Mn7Sn in I4/mmm, tetragonal; PBEsol (remark: not the ground state; doubtful); bulk modulus: 170 GPa
CdS2Sn in P-3m1, trigonal, on the lattice of SnHgS2; PET-OMat-S (machine-learned potential) (remark: doubtful: it relaxed to a cell whose proportions differ from the given one's by over 8%); bulk modulus: 13 GPa
FePtTa3 in Cmme, orthorhombic; EAM (force field); bulk modulus: 170 GPa
AlAuCd2Te4 in I-42m, tetragonal; r2SCAN; bulk modulus: 47 GPa
Ni2RuSi4W2 in P3m1, trigonal; r2SCAN; bulk modulus: 195 GPa
Al2CoCu2Nb in Pmma, orthorhombic, on the lattice of NbRu2CoAl2; PBEsol; bulk modulus: 139 GPa
Cu2Ag in I4/mmm; PBEsol; bulk modulus: 145 GPa
Pt2Sc3Zr in P4/mmm, tetragonal; PBEsol; bulk modulus: 110 GPa
MnZn2 in P4/mmm, tetragonal; PBEsol (remark: not the ground state); bulk modulus: 81 GPa
As2BiLu6Sb3 in C2/m, monoclinic; MACE-MPA-0 (machine-learned potential); bulk modulus: 67 GPa
Co6FeMn5 in C2/m, monoclinic; MEAM (force field); bulk modulus: 179 GPa
RbSeO2F in P21/m; SevenNet-0 (machine-learned potential); bulk modulus: 11 GPa
NaLi3Ta4O12 in Im-3; SevenNet-l3i5 (machine-learned potential); bulk modulus: 129 GPa
GaGeKO4 in C2, monoclinic; MACE-MPA-0 (machine-learned potential); bulk modulus: 48 GPa
Fe3Co4Ge in P4/mmm; PET-OMat-S (machine-learned potential); bulk modulus: 162 GPa
Ag2LiSbTe4 in I-42m, tetragonal; MACE-MPA-0 (machine-learned potential); bulk modulus: 26 GPa
F6NaRe in Fm-3m, cubic; PBEsol; bulk modulus: 24 GPa
In3La2Se6Y in C2/m, monoclinic; SevenNet-0 (machine-learned potential); bulk modulus: 32 GPa
BaNbAs2 in R-3m; PET-OMAD-S (machine-learned potential); bulk modulus: 79 GPa
Ru6Al5Si in Cmmm; PBEsol; bulk modulus: 230 GPa
Cs2LuScTe4 in R-3m; HSE06; bulk modulus: 30 GPa
Al2GaNi4Y in R-3m, rhombohedral; MACE-MPA-0 (machine-learned potential); bulk modulus: 108 GPa
AuCaZn3 in I4mm, tetragonal; r2SCAN; bulk modulus: 70 GPa
Pd2Sn in Cmc2_1, orthorhombic; r2SCAN; bulk modulus: 138 GPa